We ran r2SCAN-D4/SMD//B3LYP-D4 on the aqueous cleavage of the Hf-N bond of HfF3-NH2 (a cluster model of the oxidised surface of a nitride of Hf) by HF2⁻ (3 further explicit waters, etchant at 1 mol/L, a path on which the metal first binds the new group) (remark: this method missed its lab check; includes the metal's uptake of water; the metal may hold too few waters) and found that its relative free energy of the product complex (PC) at 25 °C, with the sum of the isolated reactants set to zero is -232.7 kJ/mol.
We ran r2SCAN+rVV10 on an In monomer on Os(0001) and found that its d(ad–Os), shortest, most stable site is 2.81 Å, its adsorption height at the most stable site, measured from the clean surface's topmost atom is 2.28 Å, its Bader charge at the lowest-energy site is 0.45 e, its magnitude of the Hirshfeld atomic spin population N↑ − N↓ of the adatom at the minimum-energy site is 0.00 Bohr magnetons and its E_hcp − E_fcc is -0.078 eV.
We ran rev-vdW-DF2 on monolayer puckered GeSe (free-standing) containing F_Se (remark: not checked against measurements) and found that its formation enthalpy of the neutral defect with respect to F2(g) and Se(s) is -1.25 eV.
When AlCl3 adsorbed on Al-terminated Al3Ti(110) precovered with 17.9 Ti per nm² (1.4 nm² cell) is calculated with r2SCAN+rVV10//rev-vdW-DF2 (remark: the same calculation in rev-vdW-DF2 missed its lab check on clean surfaces; the surface itself rearranges; may include the slab's own magnetism; the program warned about an electronic state; an adsorbed state may be short-lived; it may split as it lands), the adsorption energy ΔE_ads (exothermic negative) is -3.64 eV and the coverage-induced change in adsorption energy from the clean surface (positive if weaker) is -1.50 eV.
When the reaction HCOOH* → COOH* + H* on Mo(110) precovered with 5.3 I per nm² (1.12 nm² cell) is calculated with harmonic transition-state theory on rev-vdW-DF2 (remark: this method missed its lab check on clean surfaces' barriers; the barrier may be too high, as the path starts above the reactants' lowest state; the layer rearranges into a higher form than its reference, and a lower one may exist; any barrier to entering the layer is left out), the log10 of the reactive sticking coefficient at 300 °C, neglecting site blocking by the layer is -0.2.
We ran harmonic transition-state theory on r2SCAN+rVV10//rev-vdW-DF2 on Si3H8(a) + I(a) → SiH3SiH2SiH2(a) + HI(a) on Mo5Si3(110) (Si-terminated) (remark: the same calculation in rev-vdW-DF2 missed its lab check on barriers; a bond is so stretched that an adsorbate may be little more than its pieces; only an estimate, as no saddle converged; a reactant or product has no intact minimum) and found that its lg(k_rev/s⁻¹) at 300 °C, site-normalised, unit coverages is 10.0.
We ran DFT (r2SCAN) on a Ga atom (bonded to 4 O at 1.83 to 1.89 Å) in a-GaZnO (Ga:Zn = 1:1) (defect-free, quenched sample 6) (remark: such values missed their lab check; a learned potential made the glass) and found that its nuclear quadrupole coupling constant C_Q of ⁷¹Ga is 18.5 MHz and its η (EFG) is 0.19.
When the reaction Hf(NH2)Cp2* → HfCp2* + NH2* on Hf/N-terminated HfN(100) is calculated with rev-vdW-DF2 (remark: this method missed its lab check), the transition-state energy relative to the adsorbed reactant is 1.14 eV.
When an H atom (of a hydroxyl; nearest O at 0.967 and 2.52 Å; its O has Zn at 1.93 Å (which has 6 O), Zn at 2.02 Å (5 O)) at interstitial H (charge -1; as a hydroxyl; nearest metals Zn at 2.3 Å, Zn at 2.4 Å, Zn at 2.6 Å, Ga at 2.8 Å and Ga at 3.5 Å) in non-crystalline In–Ga–Zn oxide with [In]:[Ga]:[Zn] = 1:2:1 is calculated with DFT (r2SCAN) (remark: such values missed their lab check, which had only other elements; a learned potential made the glass; metals trap two of the electrons, and in HSE06 such forms are almost never as stable as charge +1; includes a lasting rearrangement of the glass), the electric quadrupole coupling constant C_Q of the ²H nucleus is 0.300 MHz and the η (EFG) is 0.06.
When gaseous NiMe2(tmeda) (name: dimethyl(tetramethylethylenediamine)nickel) is calculated with ωB97M-V//ωB97X-D3(BJ), the weight of Ni-centered 3d orbitals in the fragmented anion's excess-electron orbital is 65 %, the weight of Ni-centered 4s orbitals in the fragmented anion's excess-electron orbital is 28 % and the RMS radius of the excess-electron orbital in the fragmented anion is 1.4 Å.
We ran CCSD(T)//ωB97X-D3(BJ) on the gas-phase dissociative electron attachment e⁻ + MgCp2 → MgCp⁻ + Cp (remark: not checked against measurements) and found that its thermodynamic threshold (T = 0 K) is 2.58 eV.
We ran HISS on an Si₂=N• dangling bond with added F near the polar-face Si3N4/GaN interface (5.4 Å into the amorphous Si3N4 from interface 1, the Ga face, (0001), of GaN against Si3N4) (remark: one site in one model; the site was built around H, so may be tight; a lower structure may be missing; the passivant doesn't stay bonded at the defect; the defect moves or rebonds away from this site; not checked against measurements) and found that its detachment energy of fluorine as a free atom, with the charge state staying at -1 is 3.17 eV, its F removal energy referenced to the free atom at EF = (Ec + Ev)/2 of GaN (positive if bound) is 2.99 eV and its Eb vs. free F atom (EF = Ec of GaN, > 0 if bound) is 4.06 eV.